DFT results

Crystal & Symmetry & Case & Theory & Remark & Result \\
\hline
2H-NbSe$_2$ & - & substitutional iodine on the selenium site ($\mathrm{I_{Se}}$), substituted fraction x = 1/16 & r²SCAN+D3(BJ) & - & substitutional energy -0.20 eV \\
Sc5Pd4Si6 & C2/m & Mg substituting for Sc (12-fold site), 1 in 10 & DFT-r2SCAN & - & DOS near E$_F$ (about ±0.4 eV) 0.324 states/eV per atom \\
Zn$_4$Si$_3$GeO$_{12}$ & No. 146 & - & DFT-r2SCAN & - & hole effective mass m$_h$* harmonically averaged over directions 2.090 m_0; excess enthalpy over a mechanical mixture of R3c ZnGeO$_3$ and R3c ZnSiO$_3$ 6.209 meV/atom \\
VAu$_3$ intermetallic & No. 221 & - & DFT-HSE06 & doubtful & DOS near E$_F$ (about ±0.4 eV) 0.368 states/eV per atom \\
Ge$_2$Si(100) surface & No. 5 & 8.3 Å layer with hydrogen surface passivation & PET-OMat-S (machine-learned potential) & - & surface formation energy with respect to the bulk and H$_2$ molecules 0.339 J m⁻² \\
kotulskite (PdTe) & No. 194 & substitutional tantalum on the palladium site ($\mathrm{Ta_{Pd}}$), substituted fraction x = 1/16 & DFT-PBEsol & - & DOS near E$_F$ (about ±0.4 eV) 0.556 states/eV per atom \\
Ag$_2$Zn$_2$TeO$_6$ & No. 12 & - & DFT-PBEsol & - & compression modulus 81 GPa \\
MgIr$_2$In intermetallic & No. 225 & (110) slab, 6.7 Å thick & DFT-PBEsol & - & calculated energy band gap 0.00 eV \\
gold silicide Au$_4$Si & No. 20 & (001) slab, 3.9 Å thick & DFT-HSE06 & doubtful & work function φ 4.67 eV \\
B1 CdO & - & substitutional bromine on the oxygen site ($\mathrm{Br_{O}}$), substituted fraction x = 1/16 & MS-PBEl & - & DOS near E$_F$ (about ±0.4 eV) 0.038 states/eV per atom \\
Sc$_5$IrNi$_4$ intermetallic & No. 123 & (101) slab, 9.2 Å thick & DFT-PBEsol & - & surface energy σ 2.09 J m⁻² \\
FePt$_2$ intermetallic & No. 139 & (110) slab, 9.6 Å thick & EAM (force field) & - & surface energy σ 2.60 J m⁻² \\
InGa2Al5As8 & Cm & Tl substituting for Al (site 1 of 5), 1 in 10 & DFT-HSE06 & - & calculated maximum bandgap in the neighbourhood of the Fermi energy 1.590 eV; calculated energy gap between occupied and unoccupied states 1.590 eV \\
Sc$_4$RuAg intermetallic & No. 123 & neutral scandium vacancy ($\mathrm{V_{Sc}}$) (next to 4 Ag and 9 Sc), supercell size: 24 atoms & DFT-PBEsol & - & DOS near E$_F$ (about ±0.4 eV) 1.038 states/eV per atom \\
C15 TiCo$_2$ & No. 227 & - & HSE12 & - & DOS near E$_F$ (about ±0.4 eV) 0.786 states/eV per atom \\
La5ScZn4 & - & (110) film, about 8 Å thick, with Cd for the outermost Zn & DFT-PBEsol & doubtful: a label or description may not fit the structure that was computed & first-neighbor distance from a substitutional site to the film's host atoms 3.152 angstrom \\
potassium holmium sulfide KHoS$_2$ & No. 166 & (11$\bar{2}$0) slab, 4.0 Å thick & DFT-r2SCAN & not the ground state & net magnetic moment μ 1.00 μB per atom \\
CrIrNi intermetallic & - & film, in (010) orientation,, ca. 8 Å thick, in the ordered crystal's own setting & DFT-HSE06 & - & work function φ 5.15 eV \\
BaIn$_4$Ga$_3$ intermetallic & No. 123 & neutral gallium vacancy ($\mathrm{V_{Ga}}$) (8-fold site), relative to the pure elements, supercell of 32 atoms & PET-OMat-S (machine-learned potential) & - & formation enthalpy 0.14 eV \\
Sc5Au4In & P4/mmm & (101) surface, 6.6 Å film & DFT-r2SCAN & - & work function φ 3.60 eV \\
hafnium zirconium molybdenum carbide HfZr$_2$MoC$_4$ & No. 160 & neutral hafnium vacancy ($\mathrm{V_{Hf}}$), relative to the pure elements, supercell of 32 atoms & DFT-HSE06 & doubtful: it includes the strain energy of another functional's geometry & formation enthalpy 8.75 eV \\
chromium sulfide Cr$_5$S$_8$ & No. 12 & substitutional selenium on the sulfur site ($\mathrm{Se_{S}}$) (site 2 of 3), substituted fraction x = 1/16 & DFT-PBEsol & not the ground state & substitutional energy 0.51 eV \\
Cr3GaTiSe8 & R3m & neutral Ti-on-Cr antisite, 26-atom cell & DFT-HSE06 & doubtful & calculated maximum bandgap in the neighbourhood of the Fermi energy 0.638 eV \\
SrMgZnGe2 & I-4m2 & - & DFT (LDA) & - & DOS near E$_F$ (about ±0.2 eV) 0.338 states/eV per atom \\
SnGe$_2$Se$_2$Te & No. 156 & substitutional antimony on the germanium site ($\mathrm{Sb_{Ge}}$) (site 2 of 4), substituted fraction x = 1/12 & PET-OMat-S (machine-learned potential) & - & substitutional energy 0.32 eV \\
Mg$_3$Hf$_3$Zr intermetallic & No. 176 & (0001) slab, 12.3 Å thick & N12 & - & work function φ 3.83 eV \\
CrMnIrSi & F-43m & Ni substituting for Si, 1 in 8 & DFT-PBEsol & doubtful & substitutional energy 1.77 eV \\
alpha-Pt$_2$Si & - & - & r²SCAN+SOC & doubtful & DOS near E$_F$ (about ±0.4 eV) 0.276 states/eV per atom \\
Pt7Ag5 & Cm & Ga substituting for Pt (site 5 of 7), 1 in 21 & DFT-PBEsol & - & DOS near E$_F$ (about ±0.4 eV) 0.775 states/eV per atom \\
Zr$_3$RhNiAuZn$_3$ & No. 143 & neutral gold-on-zirconium antisite defect ($\mathrm{Au_{Zr}}$), relative to the pure elements, supercell of 27 atoms & r²SCAN+rVV10 & doubtful: it includes the strain energy of another functional's geometry & formation enthalpy 1.72 eV \\
indium gallium nitride In$_3$Ga$_2$N$_5$ & No. 8 & neutral indium vacancy ($\mathrm{V_{In}}$) (site 1 of 3), relative to the pure elements, supercell of 30 atoms & MACE-MPA-0+D3(BJ) (machine-learned potential) & - & formation enthalpy 5.83 eV \\
YAsTe & No. 129 & neutral yttrium-on-tellurium antisite defect ($\mathrm{Y_{Te}}$), supercell size: 48 atoms & DFT-r2SCAN & - & maximum host-atom displacement Δr$_{max}$ 0.683 angstrom \\